Calculated properties

Calculations on a sulfur-on-oxygen substitution in η-carbide-type Cu₃Ti₃O (1/4 substitution) with r2SCAN+rVV10 yield a substitution energy of 3.41 eV.
With PET-OMAD-S (machine-learned potential), we obtain for Zn₅SrBa₄ in P4/mmm, no. 123 an average volume per atom of 31.1 A^3/atom.
With r2SCAN+D3(BJ), we obtain for Pd₃Te₄ in C2/m, no. 12 an average volume per atom of 23.1 A^3/atom.
Calculations on K2RuF2Cl4 in C2/m with r2SCAN+rVV10 yield a maximum site-projected spin moment of 1.297 μ_B.
With PET-OMat-S (machine-learned potential), we obtain for AuTi₄C₂Sb in P-6m2, no. 187 (remark: without LO-TO splitting) a highest-frequency Γ mode without LO–TO splitting of 595 1/cm.
With GAM, we obtain for a carbon-on-nitrogen substitution (site 1 of 2) in Zr₅ScN₆ in C2/m, no. 12 (1/18 substitution) an electronic DOS in a window of about ±0.4 eV centered on the Fermi energy of 0.305 states/eV per atom.
Calculations on a (101)-oriented surface of YB₂C₂ in I4/mcm, no. 140 (film 12.7 angstroms in thickness) with WC yield a workfunction of 3.12 eV.
Calculations on Rh₄FeSi₂ in R-3m, no. 166 with HSE (remark: doubtful: it includes the strain energy of another functional's geometry) yield a ΔEf of -0.89 eV/atom.
With PET-OMat-S (machine-learned potential), we obtain for HgCd₄Se₅ in I-4m2, no. 119 an average volume per atom of 30.1 A^3/atom.
With HSE, we obtain for a (010)-oriented surface of Al₃Au₂IrZrHf₂ in Amm2, no. 38 (film 11.6 angstroms in thickness) (remark: doubtful: it includes the strain energy of another functional's geometry) a γ_surf of 1.98 J/m2.
Calculations on In₈Au₃Ag in P422, no. 89 with SG4 yield a highest zone-center phonon frequency of the computed cell of 164.1 1/cm and a ΔE_mix vs. I4/mcm AgIn₂ and I4/mcm AuIn₂ of -4.293 meV/atom.
With r²SCAN, we obtain for a neutral silicon vacancy defect (4-fold site) in PtIrYSi₂ in P4/nmm, no. 129 (calculated in a cell of 40 atoms) an electronic DOS in a window of about ±0.4 eV centered on the Fermi energy of 0.333 states/eV per atom.
With r²SCAN, we obtain for GaAl₅In₂P₆Sb₂ in Pm, no. 6 a mass per unit volume of 3.769 g/cm3, a mean nearest-neighbor separation of 2.427 Å, an a of 7.032 Å, a lattice parameter b of 4.062 Å, a lattice constant c of 13.53 Å and a conventional unit cell angle β of 100.0 degrees.
Calculations on a (110)-oriented surface of PbSr₄S₅ in I4/m, no. 87 (film 13.3 angstroms in thickness) with OFR2 yield an IP of 3.92 eV.
Calculations on SrGeN₂ in I-42d, no. 122 with GGA-PBEsol yield a lowest q = 0 optical phonon frequency ν_opt (minus sign if imaginary) of 127.7 1/cm.
With PET-OMat-S (machine-learned potential), we obtain for the (100) surface of BaSr2Zn4 in Immm (8.8 Å film) a γ_surf of 0.41 J/m2.
With rVV10, we obtain for BiSb₂GaSe₆ in Cm, no. 8 a hole conductivity effective mass (directional harmonic mean) of 0.408 m_e.
Calculations on Ga₅Mg in C2/m, no. 12 with DFT-LDA yield an electronic DOS in a window of about ±0.4 eV centered on the Fermi energy of 0.362 states/eV per atom.
Calculations on a neutral Mg interstitial in Mg3TiTa3N8 in R-3m (30-atom cell, from the pure elements) with HSE (remark: doubtful: it includes the strain energy of another functional's geometry) yield an E_form of -2.34 eV.
Calculations on BaIrRhCu in R3m with PBEsol+DMFT yield a max. long-lived d moment (PM state) of 0.223 μ_B, a maximum equal-time d-shell moment of 1.173 μ_B and a quasiparticle mass enhancement factor m*/mb of 1.147.
With GGA-PBEsol, we obtain for S substituting for As (next to 4 Al) in GaAl2AsSb2 in P3m1 (1 in 8) a calculated energy gap between occupied and unoccupied states of 0.000 eV.
With HSE, we obtain for a (110)-oriented surface of Bi₂Ti₂O₇ (bismuth pyrotitanate) in C2/m, no. 12 (film 11.2 angstroms in thickness) a calculated VBM–CBM gap of 3.48 eV. In experiments on bulk Bi2Ti2O7 (Fd-3m), the band gap is 3.0 eV.
With rVV10, we obtain for a (010)-oriented surface of CoPuC₂ in Amm2, no. 38 (film 4.5 angstroms in thickness) a magnetic moment of 1.24 Bohr magnetons per atom.
Calculations on VLaSrO₄ in Cmcm, no. 63 with r²SCAN yield a ΔEf of -3.21 eV/atom.